DFT results

Within PBEsol, SrMg<sub>5</sub>As<sub>4</sub> [No. 164] is found to have a volume of 22.8 Å³/atom. Within TM, CoMn7 [Fm-3m] (remark: doubtful) is found to have a volume of 10.4 Å³/atom. Ga<sub>2</sub>BP<sub>3</sub> [No. 36] (+1.5% uniaxial strain along [010]) was studied in PBEsol (remark: doubtful), where its mean electronic relative permittivity equals 11.03 and its long-wavelength refractive index (mean over directions) equals 3.321. NaBaNb<sub>2</sub>O<sub>6</sub> [No. 123] was studied in SevenNet-0 (machine-learned potential), where its lowest optical phonon at the zone centre (negative if imaginary) equals 58.53 cm⁻¹. Within HSE06+BSE, Na2GaAlO4 [I-4] is found to have a refractive index at 589 nm with excitons of 1.789. Within LDA, SrAu<sub>5</sub> [No. 191] (remark: doubtful) is found to have a density of states within about 0.2 eV of the Fermi level of 0.379 states/eV per atom. ordered Mg<sub>0.5</sub>Cd<sub>0.5</sub>O [No. 122] was studied in PET-MAD-S 1.6 (machine-learned potential), where its elastic Debye temperature equals 342.8 K. Cu<sub>5</sub>AuAs<sub>2</sub> [No. 139] was studied in PBEsol, where its hole mass (harmonic mean over directions) equals 0.543 m_e and its highest zone-centre vibration of the computed cell equals 344.1 cm⁻¹. NaScBi<sub>2</sub>O<sub>6</sub> [No. 146] (-1.5% biaxial strain in the (0001) plane) was studied in r2SCAN, where its energy relative to the unstrained cell equals 4.350 meV/atom and its mean in-plane stress, positive in tension equals -3.341 GPa. Ga2AlB3N2P4 [Cm] (-0.75% biaxial strain in the (001) plane) was studied in PET-OMAD-S (machine-learned potential), where its energy relative to the unstrained cell equals 1.181 meV/atom and its mean in-plane stress, positive in tension equals -1.936 GPa. Within AM05, MoAl [No. 63] is found to have a volume of 14.9 Å³/atom. Within PBEsol, Li<sub>2</sub>BaI<sub>4</sub> [No. 12] is found to have a formation energy of -1.60 eV/atom. Within HSE06, TiV<sub>2</sub>Ga<sub>3</sub> [No. 65] (-1.2% uniaxial strain along [010]) (remark: without LO-TO splitting) is found to have a highest zone-center phonon of 321 cm-1. MgZrRuRh [No. 99] was studied in PET-OMat-S (machine-learned potential) (remark: without LO-TO splitting), where its highest zone-center phonon equals 318 cm-1. Within GFN1-xTB (tight binding), Pb4ZnSe2Te3 [R3m] is found to have a lowest optical phonon at the zone centre (negative if imaginary) of 17.63 cm⁻¹. Within rVV10, NbVS<sub>3</sub>Te [No. 156] is found to have a lowest optical phonon at the zone centre (negative if imaginary) of 23.02 cm⁻¹.